DFT results

MgRh2Sn [Fm-3m] by SevenNet-l3i5 (machine-learned potential) -> E_f -0.65 eV/atom
TaVO4 [P2_1/c] by DFT-PBEsol -> E_f -2.69 eV/atom
ordered InP0.5Sb0.5 [P3m1] by DFT-PBEsol (remark: doubtful: it includes the strain energy of another functional's geometry) -> E_f -0.08 eV/atom
TaMoSi2 [R-3m] by DFT-r2SCAN -> E_f 0.14 eV/atom
Zn2Ge [Fd-3m] by DFT (LDA) (remark: doubtful: it includes the strain energy of another functional's geometry) -> E_f 0.20 eV/atom
ZrV3Si4 [Pm] by optB86b-vdW (remark: doubtful: it includes the strain energy of another functional's geometry) -> E_f -0.46 eV/atom
GeSi3C [R3m] by DFT-PBE -> E_f 0.37 eV/atom
Zr3Si3N8 [R3] by vdW-DF-C09 (remark: doubtful: it includes the strain energy of another functional's geometry) -> E_f -1.47 eV/atom
ReFe3Ge8 [C222] by SevenNet-0 (machine-learned potential) (remark: doubtful: it relaxed to a cell whose proportions differ from the given one's by over 8%) -> E_f -0.05 eV/atom
RhMoAl2 [P4/mmm] by PET-OMat-S (machine-learned potential) -> E_f -0.48 eV/atom
Fe4Co3Pt [Cmmm] by DFT-PBE -> E_f -0.06 eV/atom
ordered GaP0.5As0.5 [F-43m] by r2SCAN+D3(BJ) (remark: doubtful: it includes the strain energy of another functional's geometry) -> E_f -0.46 eV/atom
Tb4Mn7Si6 [Im-3m] by DFT-PBE -> E_f -0.41 eV/atom
CdIn2SiO6 [P-6m2] by PBE+D3(BJ) -> E_f -1.55 eV/atom
ordered InSb0.5As0.5 [P1] by DFT-PBEsol -> E_f -0.12 eV/atom
In2As3Al3N8 [Pm] by DFT (LDA) (remark: doubtful: it includes the strain energy of another functional's geometry) -> E_f -0.38 eV/atom